Q: What does PBEsol give for the (010) surface of Pt5NiGe3Si (space group Amm2) (3.5 Å film)?
A: The surface energy per unit area is 1.04 J m⁻².

Task: estimate the PBEsol result for the (0001) surface of corundum V2O3 (space group R-3c) (4.7 Å film).
Answer: surface energy per unit area 1.88 J m⁻²

Q: What does rigid-ion Morse (force field) give for the (100) Zn2MgO3 surface (space group Cmc21) (9.7 Å thin film)?
A: The surface energy per unit area is 1.28 J m⁻².

Task: estimate the r²SCAN result for the (010) GeSiN2O surface (space group Cm) (8.9 Å thin film) (remark: doubtful: it includes the strain energy of another functional's geometry).
Answer: surface energy per unit area 2.04 J m⁻²

Task: estimate the PBE result for the (100) SnSb surface (space group I-4m2) (5.9 Å thin film).
Answer: surface energy per unit area 0.21 J m⁻²

Task: estimate the PBEsol result for the (10-10) Al5GaN6 surface (space group P31m) (4.7 Å thin film).
Answer: surface energy per unit area 2.52 J m⁻²

Task: estimate the PBEsol result for the (11-20) CuAgSrSi surface (space group R3m) (4.2 Å thin film) (remark: doubtful: it includes the strain energy of another functional's geometry).
Answer: surface energy per unit area 1.07 J m⁻²

Task: estimate the PBE result for the (11-20) GaScO3 surface (space group R-3) (7.8 Å thin film).
Answer: surface energy per unit area 1.23 J m⁻²

Q: What does PBE give for the (11-20) ZnGeN2 surface (space group R3m) (4.8 Å thin film)?
A: The surface energy per unit area is 1.23 J m⁻².

Task: estimate the optB86b-vdW result for the (001) B20 NiSi surface (9.0 Å thin film) (remark: doubtful: it includes the strain energy of another functional's geometry).
Answer: surface energy per unit area 1.16 J m⁻²

Task: estimate the r²SCAN result for the (110) chalcopyrite InAgSe2 surface (space group I-42d) (8.8 Å thin film).
Answer: surface energy per unit area 0.35 J m⁻²

Task: estimate the PET-OMat-S (machine-learned potential) result for the (110) ordered W0.5Mo0.5Si2 surface (space group P4/mmm) (4.5 Å thin film).
Answer: surface energy per unit area 2.03 J m⁻²

Task: estimate the r²SCAN+rVV10 result for the (010) surface of Fe3CoPdNi (space group Amm2) (7.4 Å film) (remark: doubtful: it includes the strain energy of another functional's geometry).
Answer: surface energy per unit area 2.55 J m⁻²

Task: estimate the MACE-MPA-0 (machine-learned potential) result for the (010) MnNa2Cl4 surface (space group Pbam) (5.9 Å thin film).
Answer: surface energy per unit area 0.25 J m⁻²

Q: What does PBE give for the (11-20) ordered Mg0.5Zn0.5Se surface (space group P3m1) (6.2 Å thin film)?
A: The surface energy per unit area is 0.35 J m⁻².

Task: estimate the SevenNet-l3i5 (machine-learned potential) result for the (110) CsCl-type RuSc surface (9.1 Å thin film).
Answer: surface energy per unit area 1.49 J m⁻²